Simulation summary

compound, space group, system, functional, remark, E − E_bulk per atom at 0 K [eV/atom], effective surface energy γ_eff at 0 K (excess energy per nominal area) [J m⁻²]
cubic Rh (metallic rhodium), Fm-3m, "free-standing (110) slab, 2.96 nm thick,, number of atomic layers N = 22", RPBE on rescaled r2SCAN geometries, not checked against measurements, 0.126, 2.11